First-principles data

unsupported (110) nanosheet comprising 10 cationic layers of orthorhombic Pca21-Hf0.5Zr0.5O2, polarization along the c axis, alternating Hf/Zr layers, bare surfaces
functional: one-shot HSE06 on r2SCAN+rVV10 orbitals and geometries
remark: not checked against measurements
γ_surf (mean of both faces): 1.59 J/m²
E_rel (reference: bulk monoclinic P21/c): 433.3 meV per cation
parent-crystal ΔE vs. bulk monoclinic (P21/c): 66.7 meV per cation

freestanding ZrO2 membrane with (-101) faces and 8 cation layers, derived from the monoclinic P21/c polymorph, 35 Å² surface cell, 2 H2O added to each of the top and bottom faces
functional: r2SCAN on r2SCAN+rVV10 geometries
remark: the same calculation in r2SCAN+rVV10 missed its lab check
γ_surf (mean of both faces, relative to the crystal and free H2O at 0 K): 0.11 J/m²
binding energy per adsorbed H2O relative to the pristine film (negative for favorable binding): -1.492 eV

cubic-derived (Fm-3m) HfO2 (100) film with 6 layers of metal ions and vacuum on both sides, clean surface, symmetry-constrained
functional: LDA on r2SCAN+rVV10 geometries
remark: not checked against measurements; keeps its phase only while its symmetry is held
γ_surf (mean of both faces): 2.75 J/m²
E_rel (reference: bulk monoclinic P21/c): 892.6 meV per cation
magnitude of the vacuum-level step across the film: 0.00 eV

CoSi2 (No. 225), (310) surface plane
functional: rev-vdW-DF2
remark: not checked against measurements
γ_surf: 2.30 J/m²